Simulation summary

* tetragonal ZnPt₂Au (I4̄m2), (001) in-plane biaxial strain of -3%, no out-of-plane cell relaxation: rVV10 calculated band gap 0.00 eV
* tetragonal ordered Si₀.₂₅Ge₀.₇₅S₂ (I4̄2m): r2SCAN+D3(BJ) E_form -0.53 eV/atom
* rhombohedral MgSrS₂O₈ (R3̄), (0001)-plane biaxial strain: -1.5%: vdW-DF3-opt1 volume per atom 11.3 Å^3/atom
* cubic InY₂Mg (Fm3̄m): r²SCAN mass per unit volume 4.955 g/cm3, mean NN distance 3.255 Å, a-axis length 7.517 Å, avg. NN distance at the Y site (8 neighbors) 3.255 Å